1. CaRb2H4 in I4/mmm: r2SCAN average partial charge on rubidium by Bader partitioning 0.79 e, average partial charge on calcium by Bader partitioning 1.50 e, average partial charge on hydrogen by Bader partitioning -0.77 e
2. NbTa2Ge in Cmcm: r2SCAN average partial charge on tantalum by Bader partitioning 0.39 e, average partial charge on niobium by Bader partitioning 0.67 e, average partial charge on germanium by Bader partitioning -1.45 e
3. GaIr2Y6 in Immm: r2SCAN average partial charge on yttrium by Bader partitioning 1.22 e, average partial charge on iridium by Bader partitioning -2.56 e, average partial charge on gallium by Bader partitioning -2.22 e
4. In4ZnPd5 in P4/mmm: r2SCAN average partial charge on palladium by Bader partitioning -0.59 e, average partial charge on zinc by Bader partitioning 0.46 e, average partial charge on indium by Bader partitioning 0.62 e
5. MnAu8Zn2 in C2/m: r2SCAN average partial charge on manganese by Bader partitioning 1.09 e, average partial charge on gold by Bader partitioning -0.31 e, average partial charge on zinc by Bader partitioning 0.68 e
6. Ca3Ga4O9 in Cmm2: r2SCAN average partial charge on calcium by Bader partitioning 1.62 e, average partial charge on gallium by Bader partitioning 1.88 e, average partial charge on oxygen by Bader partitioning -1.38 e
7. Zn5Al3 in R-3m: r2SCAN average partial charge on zinc by Bader partitioning -0.36 e, average partial charge on aluminum by Bader partitioning 0.60 e
8. τ-boride Ni21Ta2B6: r2SCAN average partial charge on tantalum by Bader partitioning 1.46 e, average partial charge on nickel by Bader partitioning -0.06 e, average partial charge on boron by Bader partitioning -0.28 e
9. Ga11Co4Mg in P2/m: r2SCAN average partial charge on magnesium by Bader partitioning 1.56 e, average partial charge on cobalt by Bader partitioning -0.69 e, average partial charge on gallium by Bader partitioning 0.11 e
10. Mn3Hf3Ge2Si in P-62m: r2SCAN average partial charge on hafnium by Bader partitioning 1.45 e, average partial charge on manganese by Bader partitioning 0.12 e, average partial charge on germanium by Bader partitioning -1.69 e, average partial charge on silicon by Bader partitioning -1.31 e
11. Ir9Rh2Fe in P4/mmm: r2SCAN average partial charge on iron by Bader partitioning 0.90 e, average partial charge on rhodium by Bader partitioning 0.17 e, average partial charge on iridium by Bader partitioning -0.14 e
12. Y7Ge3N2 in Cmmm: r2SCAN average partial charge on yttrium by Bader partitioning 1.52 e, average partial charge on germanium by Bader partitioning -2.17 e, average partial charge on nitrogen by Bader partitioning -2.06 e
13. Cs3TlO2 in Pmmn: r²SCAN+rVV10 average partial charge on cesium by Bader partitioning 0.76 e, average partial charge on thallium by Bader partitioning 0.34 e, average partial charge on oxygen by Bader partitioning -1.31 e
14. Cu3CaP2 in C2/m: r2SCAN average partial charge on calcium by Bader partitioning 1.41 e, average partial charge on copper by Bader partitioning 0.16 e, average partial charge on phosphorus by Bader partitioning -0.94 e
15. SnTiGeO6 in P-31c: r2SCAN average partial charge on titanium by Bader partitioning 2.37 e, average partial charge on tin by Bader partitioning 2.64 e, average partial charge on germanium by Bader partitioning 2.57 e, average partial charge on oxygen by Bader partitioning -1.26 e
16. HgCs2TeBr6 in Fm-3m: r²SCAN+rVV10 average partial charge on cesium by Bader partitioning 0.88 e, average partial charge on mercury by Bader partitioning 0.33 e, average partial charge on tellurium by Bader partitioning 1.06 e, average partial charge on bromine by Bader partitioning -0.53 e
17. AlCu6Si in P4/mmm: r2SCAN average partial charge on copper by Bader partitioning -0.27 e, average partial charge on aluminum by Bader partitioning 1.64 e, average partial charge on silicon by Bader partitioning 0.00 e
18. PaLiCS in R-3m: r2SCAN average partial charge on lithium by Bader partitioning 0.88 e, average partial charge on protactinium by Bader partitioning 2.24 e, average partial charge on carbon by Bader partitioning -1.64 e, average partial charge on sulfur by Bader partitioning -1.47 e
19. C11H14N2O3 in P1: r²SCAN+rVV10 average partial charge on carbon by Bader partitioning 0.36 e, average partial charge on hydrogen by Bader partitioning 0.09 e, average partial charge on oxygen by Bader partitioning -1.19 e, average partial charge on nitrogen by Bader partitioning -0.85 e
20. Pd8Al2Ge in Immm: r2SCAN average partial charge on palladium by Bader partitioning -0.54 e, average partial charge on aluminum by Bader partitioning 1.90 e, average partial charge on germanium by Bader partitioning 0.49 e
21. Cu2PdZr in Cmcm: r2SCAN average partial charge on zirconium by Bader partitioning 1.66 e, average partial charge on palladium by Bader partitioning -0.90 e, average partial charge on copper by Bader partitioning -0.38 e
22. NiTi4N2 in Cmcm: r2SCAN average partial charge on titanium by Bader partitioning 1.41 e, average partial charge on nickel by Bader partitioning -1.89 e, average partial charge on nitrogen by Bader partitioning -1.88 e
23. MnNaAsO4 in Pnma: r²SCAN+U average partial charge on sodium by Bader partitioning 0.88 e, average partial charge on manganese by Bader partitioning 1.59 e, average partial charge on arsenic by Bader partitioning 2.78 e, average partial charge on oxygen by Bader partitioning -1.31 e
24. GaCuTi in P63/mmc: r2SCAN average partial charge on titanium by Bader partitioning 1.28 e, average partial charge on copper by Bader partitioning -0.72 e, average partial charge on gallium by Bader partitioning -0.56 e
25. Au4AgCu2 in Pbam: r2SCAN average partial charge on copper by Bader partitioning 0.35 e, average partial charge on silver by Bader partitioning 0.20 e, average partial charge on gold by Bader partitioning -0.22 e
26. Ca4SbI5 in C2/m: r²SCAN+rVV10 average partial charge on calcium by Bader partitioning 1.48 e, average partial charge on antimony by Bader partitioning -1.97 e, average partial charge on iodine by Bader partitioning -0.79 e
27. In3Au2PtY3 in P-62m: r2SCAN average partial charge on yttrium by Bader partitioning 1.74 e, average partial charge on platinum by Bader partitioning -1.66 e, average partial charge on gold by Bader partitioning -1.82 e, average partial charge on indium by Bader partitioning 0.02 e
28. In4Au2Ca in Cmmm: r2SCAN average partial charge on calcium by Bader partitioning 1.50 e, average partial charge on gold by Bader partitioning -1.04 e, average partial charge on indium by Bader partitioning 0.14 e
29. LaRu2Al3 in Cmcm: r2SCAN average partial charge on lanthanum by Bader partitioning 1.43 e, average partial charge on ruthenium by Bader partitioning -2.74 e, average partial charge on aluminum by Bader partitioning 1.35 e
30. InPd8Y3 in R3m: r2SCAN average partial charge on yttrium by Bader partitioning 1.72 e, average partial charge on palladium by Bader partitioning -0.67 e, average partial charge on indium by Bader partitioning 0.24 e
31. SrMg2RuGa in P4/mmm: r2SCAN average partial charge on strontium by Bader partitioning 1.34 e, average partial charge on magnesium by Bader partitioning 1.23 e, average partial charge on ruthenium by Bader partitioning -3.41 e, average partial charge on gallium by Bader partitioning -0.39 e
32. Au3Ho in Pmmn: r2SCAN average partial charge on holmium by Bader partitioning 1.77 e, average partial charge on gold by Bader partitioning -0.59 e